compound  space group  theory  result
orthorhombic RhTaB  Cmcm  r2SCAN  Ta-5d N(E$_F$) per eV per Ta atom 0.52; Rh-4d N(E$_F$) per eV per Rh atom 1.09; B-2p N(E$_F$) per eV per B atom 0.12
tetragonal SnGa$_3$Ir$_4$Y$_2$  P$\bar{4}$m2  r2SCAN  Fermi-level density of states 0.42 per eV per atom